DFT results

RhYGe in Pnma, neutral Ge vacancy defect, 24-atom supercell, referenced to the pure elements
functional: PET-OMAD-S (machine-learned potential)
defect formation energy: 2.89 eV

Hf2S3Te, neutral Te antisite on the S site (site 3 of 3) in a sheet, 36-atom supercell, referenced to the pure elements
functional: PET-OMat-S (machine-learned potential)
defect formation energy: 1.16 eV

Si4CGe3 in P-4m2, neutral Si vacancy defect (next to 4 Ge), 64-atom supercell, referenced to the pure elements
functional: r2SCAN meta-GGA
defect formation energy: 1.47 eV

SrGa6 in P4/mmm, neutral B interstitial, 28-atom cell, Ga-rich
functional: DFT-LDA
remark: doubtful: it includes the strain energy of another functional's geometry
defect formation energy: 3.07 eV

Au7AgGa2Sb2 in I4/mmm, neutral Au vacancy (12-fold site), 24-atom cell, from the pure elements
functional: HSE06 hybrid DFT
remark: doubtful: it includes the strain energy of another functional's geometry
defect formation energy: 0.57 eV

Al2GaIn3P6 in Pm, neutral Ga antisite on the In site (site 2 of 3), 24-atom supercell, referenced to the pure elements
functional: r2SCAN meta-GGA
defect formation energy: -0.27 eV

RuMo4Ti3N8 in Cm, neutral interstitial O atom, 32-atom supercell, referenced to the pure elements
functional: DFT (PBEsol)
defect formation energy: 2.20 eV

Mn6B2Si in Immm, neutral Si vacancy defect (12-fold site), 36-atom supercell, referenced to the pure elements
functional: r2SCAN meta-GGA
remark: doubtful: the cells may be in different spin or electronic states, so their differences needn't come from the stated change
defect formation energy: -0.62 eV

W2Ta3N5 in P-6m2, neutral N vacancy defect (site 2 of 3), 40-atom supercell, referenced to the pure elements
functional: DFT (PBEsol)
defect formation energy: 2.10 eV

Ca2Zn3GaGe4 in P-4m2, neutral Zn vacancy (5-fold site), 30-atom cell, from the pure elements
functional: DFT (PBEsol)
defect formation energy: 0.34 eV

Ta5HfC6 in C2/m, neutral C self-interstitial, 36-atom supercell, referenced to the pure elements
functional: SevenNet-l3i5 (machine-learned potential)
defect formation energy: 4.76 eV

GaNi2Ca in P6_3/mmc, neutral Ni vacancy defect, 32-atom supercell, referenced to the pure elements
functional: r2SCAN meta-GGA
defect formation energy: 0.72 eV

ZnCdMgS3 in Cm, neutral Mg antisite on the Cd site, 36-atom supercell, referenced to the pure elements
functional: SG4
defect formation energy: -1.49 eV

Pb3Zr5 in P6_3/mcm, neutral Pb antisite on the Zr site (5-fold site), supercell size: 32 atoms, chemical potential limit: Pb-rich
functional: r2SCAN+SOC
remark: doubtful: it includes the strain energy of another functional's geometry
defect formation energy: 1.38 eV

Nb2Ti3CN4 in I4mm, neutral Nb vacancy defect (next to 4 C and 2 N), 50-atom supercell, referenced to the pure elements
functional: HSE06 hybrid DFT
remark: doubtful: it includes the strain energy of another functional's geometry
defect formation energy: 2.97 eV

In3ZnAsSe4 in P1, neutral Se vacancy defect (site 4 of 4), 36-atom supercell, referenced to the pure elements
functional: MACE-MPA-0+D3(BJ) (machine-learned potential)
defect formation energy: 2.22 eV

K2ThF6 in P-62m, neutral K vacancy, 27-atom cell, from the pure elements
functional: DFT (PBEsol)
defect formation energy: 6.67 eV

Hg8STe7 in Fmm2, neutral O interstitial, 32-atom cell, from the pure elements
functional: MACE-MPA-0 (machine-learned potential)
defect formation energy: -0.58 eV

Al2Ga3ScN6 in P-4m2, neutral Ga antisite on the Sc site, 48-atom supercell, referenced to the pure elements
functional: r2SCAN meta-GGA
defect formation energy: 2.06 eV

Ga6NP5 in P3m1, neutral P vacancy defect (site 5 of 5), 48-atom supercell, referenced to the pure elements
functional: DFT (PBEsol)
defect formation energy: 2.92 eV

Au2Ni7 in P-31m, neutral Ni vacancy defect (next to 6 Au and 6 Ni), supercell size: 27 atoms, chemical potential limit: Au-rich
functional: r2SCAN+rVV10
remark: doubtful: it includes the strain energy of another functional's geometry
defect formation energy: 0.83 eV

WSSe in Pmma, neutral W vacancy (next to 4 S and 2 Se), 24-atom cell, from the pure elements
functional: r2SCAN+D3(BJ)
defect formation energy: 5.89 eV

Hf4Se5Te3 in Pm, neutral Te interstitial, 24-atom cell, from the pure elements
functional: DFT-LDA
remark: doubtful: it includes the strain energy of another functional's geometry
defect formation energy: 2.05 eV

Si6CGe5 in P1, neutral C antisite on the Ge site (site 3 of 3), 36-atom supercell, referenced to the pure elements
functional: HSE06 hybrid DFT
remark: doubtful: it includes the strain energy of another functional's geometry
defect formation energy: 1.31 eV